DFT results

Q: What does GGA-PBE give for Cd4Mg2S3Se3 (P3m1)?
A: The hole effective mass mh* harmonically averaged over directions is 0.399 m_e.